HSE06 predicts that the oxygen vacancy near the interface between Al2O3 and As-terminated In0.5Ga0.5As(001) (1.8 Å into the amorphous Al2O3 from interface 1, the upper As-terminated (001) face of In0.5Ga0.5As against Al2O3, at a site bonded to 4 Al, Fermi level at the VBM of In0.5Ga0.5As, against O2 molecules) (remark: one site in one model; the carrier is trapped on other atoms nearby; not checked against measurements) has a formation energy of the +1 charge state of 6.52 eV.
r2SCAN predicts that the C interstitial near the Al2O3/4H-SiC(0001) interface (2.8 Å into the amorphous Al2O3 from interface 1, the Si face, (0001), of 4H-SiC against Al2O3, bonded to 1 Al + 2 O at charge +2, bonded to 2 Al + 1 H + 1 O at charge -2, Fermi level at the VBM of 4H-SiC, against graphite) (remark: one site in one model; its depth differs with its charge; not checked against measurements) has a formation energy of the +2 charge state of 2.99 eV.
rev-vdW-DF2 gives SiHCl2 adsorbed on Br-precovered (7.9 nm⁻²) Si-terminated TaSi2(10-12) (supercell area of 1.53 nm²) (remark: this method missed its lab check on clean surfaces; the surface itself rearranges; the layer rearranges into a higher form than its reference, and a lower one may exist; the layer has a lower arrangement that the search missed; may include a further rebuilding of the surface) a formation energy w.r.t. HCl(g) + SiH4(g) + H2(g) of -1.15 eV.
r2SCAN+rVV10//rev-vdW-DF2 gives adsorbed CH2CHC on Ir(100) (remark: the same calculation in rev-vdW-DF2 missed its lab check) a formation energy relative to CH4(g) and H2(g) of 2.28 eV.
HISS predicts that O interstitial near the SiO2/Si3N4 interface (5.8 Å into the amorphous SiO2 from interface 1, bonded to 1 O + 1 Si at charge 0, bonded to 2 Si at charge -2, Fermi level at the VBM of amorphous Si3N4, against O2 molecules) (remark: one site in one model; its depth differs with its charge; not checked against measurements) has a formation energy of the -1 charge state of 3.43 eV.
HSE06 gives interstitial H near the interface of nitrided SiO2 on Si0.75Ge0.25(110) strained to Si (0.5 Å into the amorphous SiO2 from interface 1, bonded to 1 N at charge +1, bonded to 1 Si at charge -1, Fermi level at the VBM of Si0.75Ge0.25, against H2 molecules) (remark: one site in one model; not checked against measurements) a formation energy of the +1 charge state of -0.14 eV and a formation energy of the -1 charge state of 1.92 eV.
RPBE//rev-vdW-DF2 predicts that MeCp-precovered Rh(111) (1.9 ligands/nm²) with adsorbed CH2CH2OH (supercell area of 1.57 nm²) (remark: the same calculation in rev-vdW-DF2 missed its lab check on clean surfaces) has a formation energy w.r.t. CH4(g) + H2O(g) + H2(g) of 2.93 eV.
r2SCAN+rVV10//rev-vdW-DF2 predicts that cyclo-C(CC)CCHCHCH_ads at the Al/Ru-terminated RuAl(110) surface (remark: the same calculation in rev-vdW-DF2 missed its lab check; the slab's lower magnetic state isn't used) has a formation energy relative to CH4(g) and H2(g) of 8.76 eV.
HSE06 gives interstitial Ag near the interface of amorphous HfO2 on amorphous InGaZn4O7 (3.7 Å into the amorphous InGaZn4O7 from interface 2, bonded to 4 O at charge +5, bonded to 3 O + 3 Zn at charge +1, Fermi level at the VBM of amorphous InGaZn4O7, against fcc Ag) (remark: one site in one model; includes a wider rearrangement of the stack; the defect moves or rebonds away from this site; not converged with the cell's size; its depth differs with its charge; a hybrid's energy for a metal is a doubtful reference; not checked against measurements) a formation energy of the +5 charge state of -5.06 eV.
RPBE//rev-vdW-DF2 gives Pt(CH3)3Cp adsorbed on Si-terminated PtSi(011) (axes b < a < c) precovered with 3.8 N(CH3)2 per nm² (supercell area of 1.58 nm²) (remark: the same calculation in rev-vdW-DF2 missed its lab check on clean surfaces) a formation energy (against Pt(CH3)3Cp(g)) of 0.37 eV.
HSE06 predicts that a Si vacancy near the interface of Si2N2O on Si(001) (2.3 Å into the Si from interface 1, at a site bonded to 4 Si, Fermi level at the VBM of Si, against Si) (remark: one site in one model; a nearby site is lower; a lower state of another sort isn't counted; not checked against measurements) has a formation energy of the -1 charge state of 4.61 eV.
DD-PBE0 predicts that fluorine incorporated in place of oxygen in an amorphous Ga-Zn-O network (Ga-to-Zn ratio of 5 to 1) (O position with first-shell Ga at 1.85, 1.86, 1.96 Å in the undefected host, EF at the CB minimum, (1/2)F2 and (1/2)O2 as energy references) (remark: a learned potential made the glass; not checked against measurements; one site in one model; may include the glass's own relaxation; includes a lasting rearrangement of the glass) has an energy required to form the defect in charge state +1 of 0.44 eV.
HSE06 gives oxygen vacancy in amorphous mixed In–Al oxide, metal ratio In:Al = 2:1 (O coordination 2 In + 1 Al, mean of 3 sites, Fermi level at EC, versus ½O2) (remark: a learned potential made the glass; not checked against measurements) an energy required to form the defect in charge state +2 of 3.05 eV.
RPBE//rev-vdW-DF2 predicts that cyclo[CH(CH3)CH2N(CH3)2SiHO] adsorbed on Ni(111) (remark: the same calculation in rev-vdW-DF2 missed its lab check) has an E_f vs. CH4(g), NH3(g), SiH4(g), H2O(g) and H2(g) of 4.13 eV.
rev-vdW-DF2 predicts that Hf(NH3)Cp adsorbed on Hf/N-terminated HfN(100) (remark: this method missed its lab check; some starts fell apart, so it may be short-lived) has a ΔE_form (ref. Hf(s), CH4(g), NH3(g), H2(g)) of 4.39 eV.
optB88-vdW//rev-vdW-DF2 gives Mo(NH3)P(PF3)2 adsorbed on the Mo/N-terminated (001) surface of β-Mo2N (remark: the same calculation in rev-vdW-DF2 missed its lab check) a formation energy (reference states: Mo(s), HF(g), PH3(g), NH3(g), H2(g)) of -8.47 eV.
rev-vdW-DF2 gives CH2CHCH* on Al/Cu-terminated θ-CuAl2(101) (remark: this method missed its lab check) a formation energy relative to CH4(g) and H2(g) of 3.14 eV.
r2SCAN predicts that interstitial O near the interface of nitrided SiO2 on Si(110) (0.4 Å into the amorphous SiO2 from interface 2, bonded to 2 Si at charge 0, Fermi level at the VBM of Si, against O2 molecules) (remark: one site in one model; the defect moves or rebonds away from this site; not checked against measurements) has a formation energy of the 0 charge state of -3.96 eV.
DD-PBE0 predicts that interstitial fluorine in low-density amorphous InGaZnO4 (5.24 g/cm³) (site where it relaxes to a fluoride ion in the -1 charge state, F coordinated to Zn (2.05 Å) and In (2.19 Å), Fermi level at the CBM, relative to ½F2) (remark: a learned potential made the glass; not checked against measurements; one site in one model) has an energy required to form the defect in charge state -1 of -3.73 eV.
rev-vdW-DF2 gives TaBr adsorbed on Al-terminated Al3Ta(110) precovered with 17.9 Ta per nm² (1.4 nm² cell) (remark: this method missed its lab check on clean surfaces) a formation energy with Ta(s), HBr(g) and H2(g) as reference states of -2.54 eV and a shift in adsorption energy vs. the clean surface (positive if weaker) of -2.31 eV.
r2SCAN predicts that interstitial H near the interface of amorphous SiO2 on β-Ga2O3(010) (2.1 Å into the β-Ga2O3 from interface 2, bonded to 1 O at charge +1, bonded to 1 O at charge -1, Fermi level at the VBM of β-Ga2O3, against H2 molecules) (remark: one site in one model; not checked against measurements) has a formation energy of the +1 charge state of -3.26 eV.
HSE06 predicts that H interstitial (H_i) near the interface, o-HfO2(100) on a-Al2O3 (0.2 Å into the amorphous Al2O3 from interface 1, bonded to 1 O at charge +1, bonded to 2 Al at charge -1, Fermi level at the VBM of orthorhombic HfO2, against H2 molecules) (remark: one site in one model; not checked against measurements) has a formation energy of the +1 charge state of -3.11 eV.
rev-vdW-DF2 predicts that adsorbed CH3C(CH2)(CH3)NH2 on Pt(111) (remark: this method missed its lab check) has a formation energy w.r.t. CH4(g) + NH3(g) + H2(g) of 1.43 eV.
rev-vdW-DF2 gives Al(CH3CH(CH2)CH3)(N(CH3)2) adsorbed on Al-terminated D023-ZrAl3(110) (remark: this method missed its lab check) a ΔE_form (ref. Al(s), CH4(g), NH3(g), H2(g)) of 2.25 eV.
HISS gives interstitial O near the interface of amorphous Al2O3 on amorphous SiO2 (0.1 Å into the amorphous SiO2 from interface 2, bonded to 1 Al + 1 O at charge +1, bonded to 3 Al at charge -2, Fermi level at the VBM of amorphous Al2O3, against O2 molecules) (remark: one site in one model; not checked against measurements) a formation energy of the 0 charge state of 0.81 eV, a formation energy of the -1 charge state of 3.57 eV and a formation energy of the -2 charge state of 5.25 eV.
RPBE//rev-vdW-DF2 predicts that CH2C(O)CHC adsorbed on the Al-terminated Ni2Al3(10-11) surface (remark: the same calculation in rev-vdW-DF2 missed its lab check) has a formation energy w.r.t. CH4(g) + H2O(g) + H2(g) of 4.11 eV.
r2SCAN+rVV10//rev-vdW-DF2 gives Ta(CH2)(CH3) adsorbed on the nitrogen-terminated (10-11) face of epsilon-phase TaN (remark: the same calculation in rev-vdW-DF2 missed its lab check; some starts fell apart, so it may be short-lived) a formation energy with Ta(s), CH4(g) and H2(g) as reference states of 0.66 eV.
HISS gives interstitial O near the interface of amorphous HfO2 on amorphous InGa3Zn2O8 (1.1 Å into the amorphous InGa3Zn2O8 from interface 1, bonded to 1 Hf + 1 O at charge +2, bonded to 1 Ga + 1 Hf + 1 In at charge -2, Fermi level at the VBM of amorphous InGa3Zn2O8, against O2 molecules) (remark: one site in one model; includes a wider rearrangement of the stack; not converged with the cell's size; not checked against measurements) a formation energy of the -1 charge state of 3.53 eV and a formation energy of the -2 charge state of 5.18 eV.
r2SCAN+rVV10//rev-vdW-DF2 gives CH3CCCCH2 adsorbed on the mixed aluminum/rhodium-terminated (110) face of RhAl already carrying 15.8 aluminum adatoms per square nanometer (supercell area of 1.01 nm²) (remark: the same calculation in rev-vdW-DF2 missed its lab check on clean surfaces; the surface itself rearranges) a formation energy relative to CH4(g) and H2(g) of 7.13 eV and a shift in adsorption energy vs. the clean surface (positive if weaker) of 0.72 eV.
RPBE//rev-vdW-DF2 gives SiHCl2 adsorbed on Ni-precovered (15.6 nm⁻²) Si-terminated NiSi2(111) (supercell area of 1.15 nm²) (remark: the same calculation in rev-vdW-DF2 missed its lab check on clean surfaces) a formation energy w.r.t. HCl(g) + SiH4(g) + H2(g) of -2.21 eV and a shift in adsorption energy vs. the clean surface (positive if weaker) of -0.57 eV.
rev-vdW-DF2 predicts that Ru(PF3) adsorbed on Ru/Si-terminated CsCl-type RuSi(110) precovered with 14.4 Si per nm² (supercell area of 0.97 nm²) (remark: this method missed its lab check on clean surfaces; an adsorbed state may be short-lived) has a ΔE_form (ref. Ru(s), HF(g), PH3(g), H2(g)) of -3.56 eV and a shift in adsorption energy vs. the clean surface (positive if weaker) of -2.35 eV.
HSE06 predicts that the C interstitial near the SiO2/4H-SiC(11-20) interface (0.7 Å into the amorphous SiO2 from interface 2, bonded to 1 C + 1 O at charge +2, bonded to 1 O + 2 Si at charge -2, Fermi level at the VBM of 4H-SiC, against graphite) (remark: one site in one model; includes a wider rearrangement of the stack; the defect moves or rebonds away from this site; its depth differs with its charge; not checked against measurements) has a formation energy of the -2 charge state of 9.27 eV.